Crystal, Symmetry, Case, Method, Result
Mn2TaSi, Fm-3m, "(110) face, film thickness 4.1 Å", DFT-PBEsol, density of states within about 0.2 eV of the Fermi energy 0.809 states/eV per atom; DOS spin polarization near EF -33.57 %; largest local magnetic moment (spin contribution) 1.657 μB
ZnPtSr, P4/nmm, "(100) face, film thickness 6.5 Å", rev-vdW-DF2, density of states within about 0.2 eV of the Fermi energy 0.286 states/eV per atom